Calculations on a surface Hf atom (bonded to 3 O and 3 F, and to Br of the adsorbate; 2.7 Å below the adsorbate-free surface's top heavy atom) beside intact adsorbed HBr on amorphous HfO2 with 6.7 F atoms/nm² (adsorption density 0.84 nm⁻²) with HSE06 ΔSCF on r2SCAN+rVV10 geometries (remark: its lab check passed, but had no case like this; one small patch, and a learned potential made the glass; the surface is metastable, as it has a lower form; its calibration, in a metal, may not carry over; at best metastable, as a reacted form is lower; a bond of the surface opens; less sure for a transition metal in a compound) yield a Hf 4f7/2 binding energy (referenced to the vacuum level of the adsorbate-free surface, calibrated to one measured line) of 22.61 eV.